First-principles data

the product complex of the gas-phase silylation ZrF4 + SiH4 → Zr(SiH3)F3 + HF, singlet
functional: ωB97X-D3(BJ)
length of the Zr–F bond that is cleaved in the reaction: 2.41 Å
MBO(Zr–F) for the bond broken during the reaction: 0.22
length of the H–Si bond that is cleaved in the reaction: 2.38 Å
MBO(H–Si) for the bond broken during the reaction: 0.07
d(Zr–Si) for the bond formed by the reaction: 2.76 Å
Mayer bond order for the zirconium–silicon bond established in the course of the reaction: 0.82

abstraction ZrF4(g) + H(g) → ZrF3(g) + HF(g)
functional: ωB97X-D3(BJ)
length of the reacting Zr–F bond in the first reactant: 1.90 Å
Mayer bond order of the reacting Zr-F bond in the first reactant: 0.92
Zr Hirshfeld charge (first reactant): 1.06 e

gaseous ZrF(NMe2)2⁺, singlet, cation of: bis(dimethylamido)fluorozirconium
functional: ωB97X-D3(BJ)
distance between Zr and F: 1.898 Å
distance between the central Zr atom and a coordinating N atom: 1.964 Å
F-Zr-N bond angle: 117 degrees
angle N-Zr-N: 118 degrees

pre-reaction complex of the gas-phase ligand exchange ZrF4 + AlH(CH3)2 → ZrHF3 + Al(CH3)2F, spin-zero state
functional: ωB97X-D3(BJ)
length of the Zr–F bond that is cleaved in the reaction: 2.13 Å
MBO(Zr–F) for the bond broken during the reaction: 0.38
length of the Al–H bond that is cleaved in the reaction: 1.58 Å
MBO(Al–H) for the bond broken during the reaction: 0.96
d(Zr–H) for the bond formed by the reaction: 4.04 Å
Mayer bond order for the zirconium–hydrogen bond established in the course of the reaction: 0.00

gaseous ZrF2(OH)2⁺, doublet, cation of: difluorodihydroxozirconium
functional: ωB97X-D3(BJ)
distance between the central Zr atom and a coordinating F atom: 1.868 Å
minimum Zr–O distance between central atom and ligand: 1.866 Å
longest center-to-ligand Zr–O distance: 2.268 Å
angle F-Zr-F: 114 degrees
smallest F–Zr–O bond angle: 107 degrees
maximum F–Zr–O valence angle: 115 degrees